{"formula": "Mn2Ti3Nb(PO4)6", "sg": "R3", "xc": "r2SCAN+U", "electric field gradient Vzz at Nb [×10²¹ V/m²]": -2.10, "quadrupole asymmetry parameter for niobium": 0.00, "absolute value of the nuclear quadrupole coupling constant of niobium [MHz]": 16.2, "max. NQR freq. (Nb) [MHz]": 2.71}
{"formula": "Mg2CrRh5B2 (magnesium chromium rhodium boride)", "sg": "P4/mbm", "xc": "r2SCAN", "electric field gradient Vzz at Mg [×10²¹ V/m²]": -0.33, "quadrupole asymmetry parameter for magnesium": 0.32, "absolute value of the nuclear quadrupole coupling constant of magnesium [MHz]": 1.61, "max. NQR freq. (Mg) [MHz]": 0.474, "electric field gradient Vzz at Cr [×10²¹ V/m²]": -2.45, "quadrupole asymmetry parameter for chromium": 0.00}
{"formula": "Tl2YInBr6", "sg": "R3", "xc": "r2SCAN+rVV10", "electric field gradient Vzz at Y [×10²¹ V/m²]": 0.82, "quadrupole asymmetry parameter for yttrium": 0.00, "electric field gradient Vzz at In [×10²¹ V/m²]": 3.56, "quadrupole asymmetry parameter for indium": 0.00, "absolute value of the nuclear quadrupole coupling constant of indium [MHz]": 66.4, "max. NQR freq. (In) [MHz]": 11.1}
{"formula": "TiMnCoGa", "sg": "Pmmm", "xc": "r2SCAN", "electric field gradient Vzz at Ga [×10²¹ V/m²]": 5.83, "quadrupole asymmetry parameter for gallium": 0.40, "absolute value of the nuclear quadrupole coupling constant of gallium [MHz]": 24.1, "max. NQR freq. (Ga) [MHz]": 12.4}
{"formula": "olivine manganese(III) orthophosphate", "xc": "r2SCAN+U", "electric field gradient Vzz at Mn [×10²¹ V/m²]": 1.97, "quadrupole asymmetry parameter for manganese": 0.96, "absolute value of the nuclear quadrupole coupling constant of manganese [MHz]": 15.7, "max. NQR freq. (Mn) [MHz]": 4.19, "electric field gradient Vzz at P [×10²¹ V/m²]": -0.79, "quadrupole asymmetry parameter for phosphorus": 0.02}
{"formula": "K2CaYbSb2 (potassium calcium ytterbium antimonide)", "sg": "P-4m2", "xc": "r2SCAN+rVV10", "electric field gradient Vzz at K [×10²¹ V/m²]": -0.31, "quadrupole asymmetry parameter for potassium": 0.27, "absolute value of the nuclear quadrupole coupling constant of potassium [MHz]": 0.446, "max. NQR freq. (K) [MHz]": 0.226, "electric field gradient Vzz at Ca [×10²¹ V/m²]": 1.26, "quadrupole asymmetry parameter for calcium": 0.00}
{"formula": "SrRhGa intermetallic", "sg": "P4/nmm", "xc": "r2SCAN", "electric field gradient Vzz at Sr [×10²¹ V/m²]": -2.74, "quadrupole asymmetry parameter for strontium": 0.00, "absolute value of the nuclear quadrupole coupling constant of strontium [MHz]": 20.2, "max. NQR freq. (Sr) [MHz]": 3.37, "electric field gradient Vzz at Rh [×10²¹ V/m²]": 6.91, "quadrupole asymmetry parameter for rhodium": 0.00}
{"formula": "Ca4Cu intermetallic", "sg": "C2/m", "xc": "r2SCAN", "electric field gradient Vzz at Cu [×10²¹ V/m²]": 1.94, "quadrupole asymmetry parameter for copper": 0.97, "absolute value of the nuclear quadrupole coupling constant of copper [MHz]": 10.3, "max. NQR freq. (Cu) [MHz]": 5.90}